Calculated properties

compound & space group & case & theory & nearest-neighbour Ru–As distance, charge state -2 [Å] & displacement of Ru from the lattice site in charge state -2 [Å] \\
\hline
CuAu-ordered GaAlAs2 & P-4m2 & Ru on Al's site, an ordered alloy & hybrid DFT (HSE06) & 2.43 & 0.01 \\